With ωB97M-V//ωB97X-D3(BJ), we obtain for the ligand-exchange pathway from WCl6 + Al(CH3)3 to W(CH3)Cl5 + Al(CH3)2Cl in the gas phase (remark: not checked against measurements) a heat of reaction ΔH at 298 K of -69.0 kJ mol⁻¹, a Gibbs free energy change for the reaction at 100 °C and 1 bar of -79.5 kJ mol⁻¹, a Gibbs free energy change for the reaction at 200 °C and 1 bar of -82.6 kJ mol⁻¹, a Gibbs free energy change for the reaction at 300 °C and 1 bar of -85.7 kJ mol⁻¹ and a Gibbs free energy change for the reaction at 400 °C and 1 bar of -88.9 kJ mol⁻¹.
Calculations on CuO(H2O)4⁺ (aq) (square pyramidal, triplet) with B3LYP-D4/C-PCM with no outer waters yield a largest harmonic wavenumber of 3837 1/cm.
With r²SCAN, we obtain for a magnesium-on-indium substitution (Mg_{In}) in zinc indium gallium oxide (ZnInGaO4) [R3m, rhombohedral] (ordered model, charge +1) an off-center displacement of Mg of 0.23 Å.
Calculations on planar-constrained hexagonal h-AlN with 8.33% of the cations replaced by Zn and 8.33% by Ti (stress-free, one quasi-random Al40Zn4Ti4N48 cell) with r²SCAN+rVV10 yield a V/N_cation of 19.96 Å³ and a c/a axial ratio of 1.268.
With LAK + Landauer transport, we obtain for Ag-doped Σ5 (210)[001] symmetric tilt grain boundary in fcc Rh (substituting for Rh, 1.24 solute atoms per nm²) (remark: the same calculation in r2SCAN missed its lab check on pure metals' clean boundaries; may not be converged) a ΔRA relative to the clean boundary of 0.046 fΩ m², a RA of 0.347 fΩ m², an average electron reflection coefficient of 45.1 % and a ballistic Landauer conductance per unit area of 1.300 ×10¹⁵ S/m².
With optB88-vdW//r²SCAN+rVV10, we obtain for the reaction O-H* + HfI4 → O-HfI3* + HI at a full inhibitor layer of acetylacetone (enol) (bound by Hacac + OH* → C5H7O2* + H2O; 3.3 per nm²) on amorphous HfO2 with 6.7 OH per nm² (1.19 nm² cell) (remark: not checked against measurements; a surface atom is drawn up, over an unknown barrier; an unconfirmed saddle; one patch of a glass that a learned potential made) a transition-state level, with the zero of energy at the separated reactants of 0.45 eV, an activation barrier relative to the adsorbed state of 1.19 eV and an inhibitor-induced shift in transition-state energy (inhibited minus uninhibited surface, each at its best site) of 2.43 eV.
With r²SCAN, we obtain for Ni substituting for Ru at the Σ3 (111)[1-10] symmetric tilt grain boundary in RuAl with the CsCl structure (most stable site, one solute atom per 0.62 nm²) a smallest Ni-Ru spacing around the Ni solute of 2.36 Å, a smallest Ni-Al spacing around the Ni solute of 2.47 Å, a Bader charge on the Ni solute atom of -1.29 e and a Voronoi volume of the Ni solute of 12.9 Å³.
Calculations on an isolated pair of neutral Mo and In atoms (lowest electronic state found, relative to the separate atoms) with scalar-relativistic Hartree-Fock (remark: not checked against measurements) yield a pair potential V(r) at r = 1.4 Å of 50.98 eV, a pair potential V(r) at r = 1.5 Å of 35.47 eV, a pair potential V(r) at r = 1.6 Å of 24.74 eV, a pair potential V(r) at r = 1.8 Å of 12.05 eV, a pair potential V(r) at r = 2 Å of 5.806 eV and a pair potential V(r) at r = 2.2 Å of 2.729 eV.
Calculations on the gas-phase ion-pair formation e⁻ + InMe2(NEtMe) → InMe(NEtMe)⁺ + CH3⁻ + e⁻ with r²SCAN-D4//ωB97X-D3(BJ) (remark: not checked against measurements) yield a 0 K thermochemical limit for the reaction of 8.49 eV.
Calculations on the gas-phase reaction SiI3CH2CHCH2 → SiI2CHCHCH2 + HI with RPBE//PBE0-D3(BJ) (remark: the same calculation in ωB97M-V missed its lab check on main-group barriers) yield an enthalpy of activation at 298 K for a single step of 239.0 kJ mol⁻¹.
With ωB97X-D3(BJ), we obtain for the pre-reaction complex for the gas-phase abstraction reaction TaCl5 + CH3 → TaCl4 + CH3Cl (doublet) a S − S(separated reactants) at 298 K and 1 bar of -124.9 J/(mol K), a length of the extra tantalum-carbon bond connecting the two reaction partners of 2.82 Å, a Mayer bond order of the additional Ta–C bond between the two reactants of 0.36, a net charge of the first reactant fragment from Hirshfeld population analysis of -0.12 e and a summed atomic spin populations Σρ_spin of the reactant 1 fragment of 0.22.
Calculations on the conversion of H2O and B(OH)2(NHSiH3) to SiH3(NH2) and B(OH)3 in an aqueous medium (undissociated molecules at 1 mol/L in pure water, no explicit solvent) with ωB97M-V/C-PCM//B3LYP-D4 (remark: checked against only a few measurements) yield a Gibbs free energy of reaction at 25 °C of -29.8 kJ mol⁻¹.
With ωB97M-V/SMD//B3LYP-D4, we obtain for Sn silicate Sn-O bond cleavage by HF (Sn(OH)3-OSi(OH)3 cluster, water as solvent) (3 further explicit waters, etchant at 1 mol/L, a path on which the metal first binds the new group) (remark: this method missed its lab check; the change with temperature is unreliable; the metal has fewer neighbors than in many solids, so may react far more easily than its film; the metal may hold too few waters; ωB97M-V's barriers on metals are below measured ones; forms with a further bridge, which can be much lower, were left out) a ΔG‡ at 80 °C (maximum rise in G from the reactants or any prior on- or off-path minimum) of 48.8 kJ mol⁻¹ and a common logarithm of the transition-state theory (TST) rate per bond per second in 1 molar etchant at 80 °C of 5.6.
Calculations on Co(CO)4 adsorbed on Co/Si-terminated CoSi2(110) with detailed balance with unit sticking on r²SCAN+rVV10//rev-vdW-DF2 (remark: the same calculation in rev-vdW-DF2 missed its lab check on binding energies; a pose with a barely broken bond is lower; some starts fell apart, so it may be short-lived) yield a log10(k_des/s⁻¹) at 200 °C of -1.8, a log10(k_des/s⁻¹) at 300 °C of 1.8 and a log10(k_des/s⁻¹) at 400 °C of 4.3.
Calculations on the surface reaction SiI2* → SiI* + I* on the Si-terminated IrSi(011) surface (axes b < a < c) with rev-vdW-DF2 yield a breaking Si-I bond distance at the TS of 3.04 Å, a rigid-slab imaginary frequency at the first-order saddle point, given as a positive number of 25 1/cm, a net adsorbate charge at the transition state from Bader analysis of 0.34 e and a ΔE_ZPE‡ for the forward reaction of -0.02 eV.
With r²SCAN, we obtain for a pair of substitutional silver (replacing copper) and interstitial hydrogen atoms in Cu [Fm-3m, cubic] (108-site supercell, 2.05 Å apart, sharing 4 host neighbours, H beside 5 Cu) an excess relaxation volume of the pair over the two separated defects combined of 0.2 Å³, a max. displacement of a matrix atom of 0.09 Å, a q_Bader(Ag) of -0.13 e, a minimum Ag-Cu distance of 2.56 Å, an offset Δr(Ag) from the lattice site of 0.08 Å and a q_Bader(H) of -0.26 e.